intermetallic Pd2PtCu (P4/mmm) was studied in N12, where its lowest optical phonon at the zone centre (negative if imaginary) equals 112.4 cm⁻¹.
In4GaAs4Sb (R3m) was studied in r²SCAN+D4 (remark: doubtful: the gap is so narrow that the bands may be crossed or inverted), where its calculated smallest direct gap equals 0.075 eV.